Computed values

Crystal, Space group, System, Method, Remark, Result
formation of the [Ge(C2H3O2)(OH)4]⁻ anion by H⁺ release from aqueous [Ge(C2H3O2)(OH)3(H2O)], -, "ligand, in any protonation state: acetate", ωB97M-V/SMD//B3LYP-D4 with no outer waters and a literature proton hydration energy, this method missed its lab check; the method's mean absolute error on like measurements is 4.1 log units, acid dissociation exponent at 25 °C -0.1; ΔG° of reaction at 25 °C -0.7 kJ mol⁻¹
amorphous In-Ga-Zn oxide (In:Ga:Zn = 5:1:3), -, "Ga atom (bonded to 4 O; 3.47 Å from the defect) at interstitial H (charge +1; as a hydroxyl; nearest metals Ga at 2.4 Å, Zn at 2.5 Å, Zn at 2.6 Å, Zn at 3.1 Å and Ga at 3.2 Å)", r²SCAN, such values missed their lab check; a learned potential made the glass; includes a lasting rearrangement of the glass, NQCC C_Q for Ga-71 19.1 MHz; EFG asymmetry parameter η 0.59
amorphous SiCN:H with a hydrogen content of 39 at.% (simulation cell Si36N22C28H54), -, "reaction Si-C + NH3 → Si-NH2 + H-C of one molecule with one Si-C bond, one scissile bond (1.89 Å) chosen for a low-lying product state, attacked Si centre bound to 1 H, 1 N and 2 C, leaving-group C bound to 1 H and 3 Si at 90°, 110° and 146° to the scissile bond", r2SCAN+rVV10, not checked against measurements; the glass is a bond-switching model, energy of the unreacted molecule adjacent to the bond vs. the isolated molecule and guest-free glass -0.45 eV
interstitial F at the coincidence interface of Si-terminated CoSi2(111) with β-Si3N4(0001), -, "one solute per 0.49 nm² of interface, lattice-matched at 4:1 surface cells with a 0° twist, mismatch strain of -1.2% and -1.2% taken up by Si3N4", GGA-PBEsol, "not checked against measurements; an idealized interface, with no sites tried inside the Si3N4", "E_seg at the most stable site, relative to a bulk CoSi2 interstitial site (negative = bound) -2.80 eV"
α-Al2O3, "R-3c, no. 167", "Ru-for-Al substitution (Ru_Al), q = -1, defect density 1×10²⁰ cm⁻³, without phonon-carrier scattering, orientational average", HSE06 (partly with r2SCAN force constants) + T-matrix and Boltzmann transport, the same calculation in r2SCAN missed its lab check on dopants that give free carriers; the defect's scattering is probably a little low, lattice thermal conductivity κL at 300 K for a boundary mean free path of 20 nm 10.7 W/mK; lattice thermal conductivity κL at 300 K for a boundary mean free path of 100 nm 16.5 W/mK; lattice thermal conductivity κL at 300 K for a boundary mean free path of 1000 nm 23.8 W/mK
F solute at the Σ5(001) twist GB in bcc Mo, -, "interstitial segregant, 1.01 atoms/nm² of boundary", r2SCAN + Landauer transport, this method missed its lab check on pure metals' clean boundaries; may not be converged, impurity-induced excess boundary resistance (resistance × area) 0.080 fΩ m²; specific resistance 1.20 fΩ m²; mean reflection coefficient for electrons 59.7 %; Landauer conductance per unit area 0.4987 ×10¹⁵ S/m²
gaseous IrCp(C2H4), -, name: (cyclopentadienyl)(ethylene)iridium, PBE0-D3(BJ)//ωB97X-D3(BJ), not checked against measurements, ionisation energy (vertical) 7.05 eV; IE_ad 6.79 eV; E(neutral) − E(anion) with both at the neutral equilibrium geometry 0.61 eV; electron affinity E(optimized neutral) − E(optimized anion) 0.86 eV; vertical detachment energy of the anion 1.08 eV
third transition state in the aqueous cleavage of the Si-N bond of Si(NHSiH3)(NH2)2-NH2 (a cluster model of silicon nitride) by HF with H3O⁺, -, "3 further explicit waters, etchant at 1 mol/L, its parts already together, associative path; at this point: 2 H transfers", ωB97M-V/SMD//B3LYP-D4, -, WBI(Si–N_leaving) 0.68; net atomic charge of the silicon centre from intrinsic atomic orbitals 1.76 e; IAO atomic charge on the departing N atom -0.94 e
SH⁻ + Ga(SH)2 fragmentation channel in DEA to gaseous Ga(SH)3, -, -, PBE0-D3(BJ)//ωB97X-D3(BJ), not checked against measurements, thermodynamic threshold (T = 0 K) 1.21 eV
non-crystalline In–Ga–Zn oxide with [In]:[Ga]:[Zn] = 1:1:4, -, "Ga atom (with a share of the trapped electrons; neighbours O at 1.86, 1.89 and 1.90 Å; nearest metal Zn at 2.66 Å; 1.41 Å from the defect) at an O vacancy (charge 0; the missing O was bonded to 2 Ga and 1 Zn; nearest metals Ga at 1.4 Å, Ga at 1.6 Å, Zn at 1.7 Å, Ga at 3.1 Å and Ga at 3.5 Å)", LAK ΔSCF on r2SCAN geometries, not checked against measurements; a learned potential made the glass, ΔEB(Ga 2p) with respect to the pristine-film Ga average -0.30 eV
gas-phase reaction VCp2 + H2O → VCp(OH) + CpH, -, -, r2SCAN-D4//PBE0-D3(BJ), not checked against measurements, enthalpy change of the reaction at 298 K 114.0 kJ mol⁻¹
"substrate-free ZrO2 film with a thickness of 16 cation layers, cut parallel to the (101) plane of the polar Pca21 crystal", -, "polar along c, both faces bare and identified by their as-cleaved polarity", r2SCAN+rVV10, "this method missed its lab check; the film left that phase as it relaxed, and what it became depends on the search", "deviation of the cation interplanar spacing d_7,8 from its bulk value (planes indexed from the surface with positive polarization charge) -0.8 %; deviation of the cation interplanar spacing d_8,9 from its bulk value (planes indexed from the surface with positive polarization charge) -0.8 %; deviation of the cation interplanar spacing d_9,10 from its bulk value (planes indexed from the surface with positive polarization charge) -0.8 %; deviation of the cation interplanar spacing d_10,11 from its bulk value (planes indexed from the surface with positive polarization charge) -0.8 %; deviation of the cation interplanar spacing d_11,12 from its bulk value (planes indexed from the surface with positive polarization charge) -1.2 %; deviation of the cation interplanar spacing d_12,13 from its bulk value (planes indexed from the surface with positive polarization charge) 0.4 %"
"SiH4/Ir(111), clean surface", -, "coverage 0.98 per nm², reacted: split into SiH (on Ir) and 3 × H (on Ir), 3 Si-H bonds opened", r2SCAN+rVV10, -, shortest bond from adsorbate Si to surface Ir 2.28 Å; shortest bond from adsorbate H to surface Ir 1.60 Å
initially bare bixbyite-type In2O3(111) after O → 2 F exchange at 3.4 O sites per nm², -, 1.78 nm² slab cell, r2SCAN+rVV10, "a rebuilt layer, which a real surface needn't reach; from a provisional projection", "⟨ICOHP⟩ of intact In–O back bonds, before modification, surface In sites taking up 1 added F -3.49 eV; final-state average ICOHP of the unbroken back bonds to O of surface In atoms having 1 added F neighbors -3.65 eV"
gaseous CoCl2⁻, -, "triplet, anion of: cobalt dichloride", ωB97X-D3(BJ), -, Co–Cl interatomic distance (central atom to ligand) 2.179 Å; Cl–Co–Cl interatomic angle 180 deg
gas-phase reaction GeMe(NMe2)3 → GeMe(NMe2)2 + NMe2, -, -, ωB97M(2)//PBE0-D3(BJ), not checked against measurements, bond dissociation enthalpy at 298 K 319.1 kJ mol⁻¹
BCl3* → BCl2* + Cl* on Co(0001), -, -, optB88-vdW//rev-vdW-DF2, not checked against measurements, reaction energy for separately adsorbed reactants and products -0.55 eV
CH2NH2* dissociation to CHNH2* and H* on C54-phase TiSi2(131) with mixed Si/Ti termination (indexed with a < b < c), -, -, rev-vdW-DF2, -, "C-H bond length in the transition state (breaking bond) 1.68 Å; abs(ν_imag) at the TS, rigid slab 1055 cm⁻¹; q_ads(TS), net Bader charge -1.11 e; ZPE difference between transition state and initial state -0.18 eV"
fluorinated hexagonal wurtzite (P6_3mc) ZnO(10-10) with 11.9 F/nm², -, "ligand transfer F* + SiHCl(CH3)2 → Cl* + SiHF(CH3)2, which hands Cl to a top Zn atom (originally bonded to 4 F and 1 O), 1.34 nm² slab cell", r2SCAN+rVV10, "the surface is metastable, as it has a lower form", "interatomic Cl-Zn distance in the activated complex (bond made by the reaction) 2.35 Å; interatomic Si-F distance in the activated complex (bond made by the reaction) 1.91 Å; r(Si-Cl) at the TS, bond broken 2.47 Å; F-Zn interatomic distance at the saddle point, shorter of two bonds the reaction breaks 2.06 Å; F-Zn distance at the transition state, a bond that the reaction breaks, longer of two 2.18 Å; lower bound on ν‡, the imaginary frequency at the saddle point 146 cm⁻¹"
Ni in place of one Si atom 4.5 Å below the Si-terminated IrSi(011) surface, -, axes b < a < c, rev-vdW-DF2, this method missed its lab check on pure metals, substitution energy relative to bulk Si and ferromagnetic bulk Ni 2.67 eV
clean Si(111)-2×2 with adatoms, -, "band of the wag of SiH2 bonded to two Si (one mode per cell) at the reacting site after the step Si2H6(g) → Si2H5* + H* (at an adatom and the nearest rest atom (bare Si and bare Si)), 1.5 nm² per periodic cell", GGA-PBEsol, "not checked against measurements; the product may have lower forms; rough, from few k-points", in-plane infrared intensity Ix + Iy per cell 99 km/mol
"Cl-adsorbed Al(111) (θ = 3.6 Cl/nm², initially adsorbate-free surface)", -, 0.83 nm² slab cell, r2SCAN+rVV10, "a rebuilt layer, which a real surface needn't reach", "avg. Bader partial charge prior to modification, surface Al binding 1 added Cl 0.01 e; mean atoms-in-molecules (AIM) Bader charge after the modification for surface Al having 1 added Cl in its coordination shell 0.38 e; average initial length of the Al–Al back bonds left unbroken by the modification, for surface Al atoms that bond to 1 added Cl 2.835 Å; average length of the unbroken Al–Al back bonds after surface modification, for surface Al atoms with 1 added Cl attached 2.875 Å"
a-InGaZnO4 (cooling rate 270 K/ps), -, "Zn atom (neighbours O at 1.96, 2.03, 2.05 and 2.07 Å; H at 1.74 Å; nearest metal Zn at 2.74 Å; 1.74 Å from the defect) at interstitial H (charge 0; as H on metal; nearest metals Zn at 1.7 Å, In at 2.1 Å, Ga at 2.7 Å, Zn at 2.8 Å and Ga at 3.0 Å)", LAK on r2SCAN geometries, a learned potential made the glass; the structure isn't a minimum in HSE06; the isotropic part lacks core polarization; this form is never the stable one in HSE06, ⁶⁷Zn isotropic hf coupling -27.0 MHz; smallest-magnitude ⁶⁷Zn A-tensor principal component -10.0 MHz; ⁶⁷Zn HFC tensor principal value of intermediate magnitude -32.0 MHz; principal ⁶⁷Zn hyperfine coupling constant of largest magnitude -39.1 MHz
the gas-phase ion-pair formation e⁻ + MoOCl(NMe2) → MoOCl⁻ + NMe2⁺ + e⁻, -, -, B2GP-PLYP-D3(BJ)//ωB97X-D3(BJ), "not checked against measurements; a ground state's spin is unsure; the ion is taken intact, though it has a lower isomer", thermodynamic threshold (T = 0 K) 10.84 eV